Computed values

Within one-shot HSE06 on r2SCAN+rVV10 orbitals and geometries, an isolated slab with 8 metal-atom layers built from bulk P21/c ZrO2 in the (-101) orientation (-3% in-plane biaxial strain, unpassivated) (remark: not checked against measurements; the k-mesh can miss a band edge) is found to have an average bulk-based EA of the two surfaces of 2.13 eV.
Within one-shot HSE06 on r2SCAN+rVV10 orbitals and geometries, an unsupported c-HfO2(111) film (P-43m, 3 cation layers) (unpassivated, symmetry enforced) (remark: not checked against measurements; keeps its phase only while its symmetry is held; the k-mesh can miss a band edge) is found to have a bulk-based electron affinity of the surface with the higher vacuum level of 2.34 eV and an electron affinity (EA) based on the bulk conduction band edge, on the side where the vacuum level is lower of 2.31 eV.
a vacuum-separated Hf0.5Zr0.5O2 (011) slab containing 5 cation planes and constructed from the non-centrosymmetric orthorhombic structure (space group Pca2_1) (polar axis along c, alternating Hf and Zr planes, clean surfaces) was studied in one-shot HSE06 on r2SCAN+rVV10 orbitals and geometries (remark: not checked against measurements; it may have no barrier to the lower form; only metastable; the k-mesh can miss a band edge), where its EA (bulk band edge, positive polar face) equals 0.57 eV and its electron affinity of the P− face measured from the bulk E_C equals 1.99 eV.